Computed values

crystal  system  method  smallest Ga-Mo spacing around the Ga solute [Å]  Bader charge on the Ga solute atom [e]  Voronoi volume of the Ga solute [Å3]
bcc Mo Σ19 (116)[1-10] symmetric tilt grain boundary containing Ga  most stable site, solute coverage of 1 atom per 0.61 nm²  r2SCAN meta-GGA  2.59  -0.48  14.5